{"formula": "intermetallic BaZn", "sg": "Cmcm", "xc": "DFT (r2SCAN)", "net spin moment [μ_B/atom]": 0.00}
{"formula": "Sn5Se7 (tin selenide)", "sg": "C2/m", "case": "conduction electrons", "xc": "r²SCAN with spin–orbit coupling", "remark": "The undoped crystal's own electrons and holes change the coefficient by 10 μV/K or more up to 10²¹ per cm³ at 300 K, up to 10²¹ at 600 K and up to 10²¹ at 900 K, and the second set's often at heavier doping and lower temperature too. Those values, of which some even have their sign reversed, hang on the overlap, and on giving electrons and holes the same relaxation time. r2SCAN can close a real gap. HSE06 gives these bands no gap", "Seebeck coefficient S at T = 900 K and doping concentration 1e+18 cm⁻³ [μV/K]": 3, "Seebeck coefficient S at T = 900 K and doping concentration 1e+19 cm⁻³ [μV/K]": 3, "Seebeck coefficient S at T = 900 K and doping concentration 1e+20 cm⁻³ [μV/K]": 0}